DFT results

Crystal, Case, Method, Remark, ¹¹B isotropic HFCC [MHz], b(¹¹B) (A∥ = a + 2b) [MHz]
h-BN, "N_B-Va_B associate, at the measured lattice, charge -2, spin 1/2, about C1 symmetry, nucleus: B with 3 N at 1.42 to 1.52 Å, 2.55 Å from the atom with the most spin", HSE06, in a test radical the isotropic part was over 25% off the all-electron value, 2.00, -1.10